First-principles data

Crystal  Symmetry  System  Functional  Remark  Result  experiment
InGaZnO4  R3m, rhombohedral  ε_[11-20] = -1%, uniaxial  AM05  -  conduction-band effective mass 0.19 m_e  unstrained InGaZnO4 (amorphous): electron mass 0.34 m_e
TaCoMo  P3m1  -  AM05  -  magnetization M 0.64 μB per atom  -
WVSe4  P-6m2, hexagonal  -  rev-vdW-DF2  -  average volume per atom 20.3 Å³/atom  -
RhCu2Al3  Fmm2, orthorhombic  -  r2SCAN  -  average volume per atom 13.8 Å³/atom  -
ordered NiSe0.5S0.5  P-6m2, hexagonal  -  RPBE  doubtful: the average over energy may be far from the value at the Fermi level itself, and can even change the other way  N(E) within ~0.2 eV of EF 0.697 states/eV per atom  -
Ge2N2O  Cmc21, orthorhombic  -  PBE  -  conduction-band effective mass 0.31 m_e  -
rock-salt AgCl  Fm-3m, cubic  -  PBE+D3(BJ)  -  directionally averaged hole effective mass (harmonic mean) 0.692 m_e  -
ordered Mg0.5Zn0.5O  Cm, monoclinic  Cm chemical order, 50% hetero-pairs  SevenNet-0 (machine-learned potential)  -  average volume per atom 12.3 Å³/atom  -